DFT (r2SCAN) predicts that rhombohedral KBiTe$_{2}$ (#166) has a bulk modulus of 28 GPa.